Calculated properties

We ran r2SCAN meta-GGA on francium lithium americium oxide (FrLiAm2O4) in Cmcm, #63 and found that its magnetisation is 1.05 T and its spin polarisation at Fermi level is 100 %.